Simulation summary

DFT (PBEsol) gives MgScTa in I4mm (on the lattice of MgScZr) (remark: without LO-TO splitting) a highest phonon wavenumber at q = 0 (without LO–TO splitting) of 223 cm⁻¹.
DFT (PBEsol) predicts that Mg2LuNbO6 in R3 (remark: without LO-TO splitting) has a highest phonon wavenumber at q = 0 (without LO–TO splitting) of 739 cm⁻¹.
DFT (PBEsol) predicts that Ru3Al2Si in P4/mmm (on the lattice of Co3Al2Si) (remark: without LO-TO splitting) has a highest phonon wavenumber at q = 0 (without LO–TO splitting) of 467 cm⁻¹.
DFT (LDA) predicts that VWNbRu in F-43m (remark: without LO-TO splitting) has a highest phonon wavenumber at q = 0 (without LO–TO splitting) of 247 cm⁻¹.
hybrid DFT (HSE06) gives PdIn2 in I4/mcm (remark: without LO-TO splitting) a highest phonon wavenumber at q = 0 (without LO–TO splitting) of 191 cm⁻¹.
DFT (r2SCAN) gives HfAg2 in P6/mmm (remark: without LO-TO splitting) a highest phonon wavenumber at q = 0 (without LO–TO splitting) of 182 cm⁻¹.
PET-MAD-S 1.6 (machine-learned potential) gives RuAsSe in P2_1/c (remark: without LO-TO splitting) a highest phonon wavenumber at q = 0 (without LO–TO splitting) of 287 cm⁻¹.
GFN1-xTB (tight binding) gives SnGe12Si3 in P3m1 (remark: without LO-TO splitting) a highest phonon wavenumber at q = 0 (without LO–TO splitting) of 316 cm⁻¹.
PET-OMat-S (machine-learned potential) predicts that Nb2FePtSn2 in I-42d (+3% biaxial strain in the (100) plane, other dimensions held) (remark: without LO-TO splitting) has a highest phonon wavenumber at q = 0 (without LO–TO splitting) of 236 cm⁻¹.
SevenNet-l3i5+D3(BJ) (machine-learned potential) gives HfP2O6F2 in P-3m1 (remark: without LO-TO splitting) a highest phonon wavenumber at q = 0 (without LO–TO splitting) of 1123 cm⁻¹.
hybrid DFT (HSE06) predicts that WInO4 in Cmmm (+1% biaxial strain in the (001) plane) (remark: without LO-TO splitting) has a highest phonon wavenumber at q = 0 (without LO–TO splitting) of 820 cm⁻¹.
hybrid DFT (HSE06) predicts that Gd3Na2InS6 in C2/m (remark: without LO-TO splitting) has a highest phonon wavenumber at q = 0 (without LO–TO splitting) of 263 cm⁻¹.
SevenNet-l3i5 (machine-learned potential) gives Ti6CSb2 in P-62m (remark: without LO-TO splitting) a highest phonon wavenumber at q = 0 (without LO–TO splitting) of 439 cm⁻¹.
MACE-MPA-0 (machine-learned potential) predicts that Ba2Sb2O7 in Imma (on the lattice of Sr2Sb2O7) (remark: without LO-TO splitting) has a highest phonon wavenumber at q = 0 (without LO–TO splitting) of 797 cm⁻¹.
DFT (PBEsol) predicts that NiGaP in F-43m (remark: without LO-TO splitting) has a highest phonon wavenumber at q = 0 (without LO–TO splitting) of 230 cm⁻¹.
DFT (PBEsol) predicts that Sr2Ag2AsPO8 in Amm2 (-1% uniaxial strain along [010]) (remark: without LO-TO splitting) has a highest phonon wavenumber at q = 0 (without LO–TO splitting) of 988 cm⁻¹.
DFT (PBEsol) gives Zr3Ti3C4 in C2 (remark: without LO-TO splitting) a highest phonon wavenumber at q = 0 (without LO–TO splitting) of 666 cm⁻¹.
N12 predicts that CdAc2O4 in I4/mmm (remark: without LO-TO splitting) has a highest phonon wavenumber at q = 0 (without LO–TO splitting) of 655 cm⁻¹.
PBE0-1/3 gives NaLi4NBr2 in R-3m (remark: without LO-TO splitting) a highest phonon wavenumber at q = 0 (without LO–TO splitting) of 702 cm⁻¹.
hybrid DFT (HSE06) predicts that ScBiS3 in R3c (+0.8% uniaxial strain along [1-100]) (remark: without LO-TO splitting) has a highest phonon wavenumber at q = 0 (without LO–TO splitting) of 343 cm⁻¹.
DFT (PBEsol) predicts that CdMn2NAs in Cmcm (remark: without LO-TO splitting) has a highest phonon wavenumber at q = 0 (without LO–TO splitting) of 813 cm⁻¹.
hybrid DFT (HSE06) predicts that SrAu2In5 in C2/m (remark: without LO-TO splitting) has a highest phonon wavenumber at q = 0 (without LO–TO splitting) of 163 cm⁻¹.
DFT (PBEsol) gives RePt8 in I4/mmm (remark: without LO-TO splitting) a highest phonon wavenumber at q = 0 (without LO–TO splitting) of 178 cm⁻¹.
DFT (r2SCAN) gives PbN3Cl in P2_1/m (+1.6% uniaxial strain along [001]) (remark: without LO-TO splitting) a highest phonon wavenumber at q = 0 (without LO–TO splitting) of 2097 cm⁻¹.
DFT (PBEsol) predicts that Ga5AlPN5 in P3m1 (remark: without LO-TO splitting) has a highest phonon wavenumber at q = 0 (without LO–TO splitting) of 722 cm⁻¹.
DFT (PBEsol) gives TiZrSn2Bi2 in P4mm (remark: without LO-TO splitting) a highest phonon wavenumber at q = 0 (without LO–TO splitting) of 223 cm⁻¹.
DFT (r2SCAN) predicts that CsTiO6Cl in P312 (-1.2% biaxial strain in the (0001) plane) (remark: without LO-TO splitting) has a highest phonon wavenumber at q = 0 (without LO–TO splitting) of 784 cm⁻¹.
hybrid DFT (HSE06) gives Mn2N in P63/mmc (+3.6% biaxial strain in the (0001) plane) (remark: without LO-TO splitting) a highest phonon wavenumber at q = 0 (without LO–TO splitting) of 595 cm⁻¹.
DFT (r2SCAN) gives Ta2V2WMo in P4mm (on the lattice of Ta2V2WCr) (remark: without LO-TO splitting) a highest phonon wavenumber at q = 0 (without LO–TO splitting) of 306 cm⁻¹.
HSEsol predicts that Zr2S in P6_3/mmc (remark: without LO-TO splitting) has a highest phonon wavenumber at q = 0 (without LO–TO splitting) of 341 cm⁻¹.
DFT (PBEsol) predicts that In2NP in P3m1 (remark: without LO-TO splitting) has a highest phonon wavenumber at q = 0 (without LO–TO splitting) of 524 cm⁻¹.
DFT (PBEsol) predicts that CsNaCdS2 in I-4m2 (remark: without LO-TO splitting) has a highest phonon wavenumber at q = 0 (without LO–TO splitting) of 289 cm⁻¹.